Computed values

| crystal | space group | case | functional | remark | result |
|---|---|---|---|---|---|
| FeCoSi4 | R-3m, rhombohedral | (11-20) surface, film thickness 5.7 Å | GGA-PBEsol | doubtful | density of states within about 0.2 eV of the Fermi level 0.554 states/eV per atom |
| CuZr2 | - | (001)-oriented film, ≈11 Å thick, Zr → Ti substitution at the outermost Zr sites | r²SCAN | - | density of states within about 0.2 eV of the Fermi level 0.897 states/eV per atom; spin polarisation near the Fermi level 23.85 %; largest spin moment on one atom 1.111 μB |
| D022 VNi3 | I4/mmm | - | GGA-PBE | - | density of states within about 0.2 eV of the Fermi level 0.701 states/eV per atom; mean Fermi velocity 2.620 10⁵ m/s |
| ordered Ta0.5Nb0.5C | P-6m2, hexagonal | - | r²SCAN | - | density of states within about 0.2 eV of the Fermi level 0.770 states/eV per atom; mean Fermi velocity 3.524 10⁵ m/s |
| TaMo2 | Fmmm, orthorhombic | (110) surface, film thickness 6.6 Å | LDA | - | density of states within about 0.2 eV of the Fermi level 1.121 states/eV per atom |
| PdAu | R-3m, rhombohedral | - | rSCAN | doubtful | density of states within about 0.2 eV of the Fermi level 0.544 states/eV per atom |
| CoPtGeSi | Pmc2_1, orthorhombic | (010) surface, film thickness 18.1 Å | optB88-vdW | - | density of states within about 0.2 eV of the Fermi level 0.331 states/eV per atom |
| Pd3P | Pnma, orthorhombic | (010) surface, film thickness 3.7 Å | LDA | - | density of states within about 0.2 eV of the Fermi level 0.779 states/eV per atom |